DFT results

Crystal & Space group & Method & ⟨d⟩ from the Pt site to its 13 NNs [Å] \\
\hline
monoclinic RuPtGeSi & P2$_1$ & r2SCAN & 2.771 \\